Simulation summary

formula; symmetry; case; method; remark; result
HgSe(100) surface; Pmn21, no. 31; film thickness 9.8 Å; DFT-PBEsol; -; electron affinity 4.97 eV
AuCu3(110) surface; Pmmm, no. 47; film thickness 8.6 Å; MS0; -; work function 4.94 eV
FePdAl2; P4/mmm, no. 123; substitutional zinc impurity at the aluminum site, 1 out of 16; MS-B86bl; doubtful: it includes the strain energy of another functional's geometry; substitution energy 1.20 eV
Ti9ZnIn2; P4/mmm, no. 123; neutral indium vacancy defect, 24 atoms per supercell; SOGGA; -; mean density of states in a window of roughly ±0.4 eV centred on EF 1.444 states/eV per atom
Pb2GeBr6; P-31m, no. 162; two-dimensional crystal, thickness 1 layer; r²SCAN+rVV10; -; energy of cleavage 0.18 J/m^2
Ba2TaS2Se2; I4/mmm; (100) surface, 7.2 Å film; rev-vdW-DF2; -; calculated E_gap 0.00 eV
BaAu4As2; -; (100) surface slab, around 12 Å in thickness, indices relative to the ordered structure's axes, outermost Au exchanged for Cu; hybrid DFT (HSE06); -; calculated E_gap 0.00 eV
ordered Hf0.25Zr0.75N; C2/m, no. 12; substitutional carbon impurity at the nitrogen site (next to 1 Hf and 5 Zr), with 12.5% carbon; MGGAC; -; mean density of states in a window of roughly ±0.4 eV centred on EF 0.286 states/eV per atom